Calculated properties

K<sub>2</sub>MgI<sub>4</sub> (#139) was studied in r2SCAN (remark: doubtful: two programs disagree under PBEsol), where its m<sub>h</sub>* (harmonic average over directions) equals 1.266 m₀.